Simulation summary

1. Co$_{8}$N (No. 225): r2SCAN density of states within about 0.4 eV of the Fermi energy 0.853 states/eV per atom, spin polarization near the Fermi level -69.99 %, largest atomic spin magnetic moment 2.054 μB
2. Hf$_{2}$OsAl$_{3}$ (No. 194): HISS density of states within about 0.4 eV of the Fermi energy 0.450 states/eV per atom
3. Pd$_{2}$Pt$_{2}$SiGe (No. 156), 1/1 superlattice: OFR2 density of states within about 0.4 eV of the Fermi energy 0.310 states/eV per atom
4. Sc$_{4}$AuCuAgCd (No. 166), 2/2 superlattice: HSE06 density of states within about 0.4 eV of the Fermi energy 0.537 states/eV per atom